crystal	symmetry	system	functional	remark	result
In-Ga-O in the amorphous phase (In:Ga at. ratio 2:1)	-	O atom (bonded to 2 In and 1 Ga; 2.67 Å from the defect) at interstitial H (charge +1; as a hydroxyl; nearest metals In at 2.5 Å, In at 2.7 Å, Ga at 2.7 Å, In at 2.7 Å and In at 2.9 Å)	r2SCAN meta-GGA	not checked against measurements; a learned potential made the glass; without the cell's charged background, about 0.2 eV higher per unit of positive charge; with the core hole its sign may differ	initial-state O 1s binding-energy shift (relative to its element's mean in the defect-free film) -0.05 eV; initial-state O 1s binding-energy shift (relative to the same atom without the defect) 0.21 eV
MoN	Pnma	Sc migration by the vacancy mechanism, on Mo's site, paired with a vacancy of Mo, axes b < c < a, rich limits set by the pure elements or spontaneous vacancies, ignoring other compounds	optB86b-vdW on r2SCAN geometries	the same calculation in r2SCAN missed its lab check; the perfect host can distort, which makes this less sure; a structure wasn't relaxed in its final electronic state; diffusion in real samples may be far faster	activation energy of diffusion with equilibrium vacancies (Mo-rich) 3.80 eV; activation energy of diffusion with equilibrium vacancies (N-rich) 2.73 eV